Calculated properties

Task: estimate the rev-vdW-DF2 result for Ge2As2Te5 (space group R3m).
Answer: E_f -0.03 eV/atom

Task: estimate the DFT-r2SCAN result for Sc8Hf7WN16 (space group R-3m).
Answer: E_f -2.00 eV/atom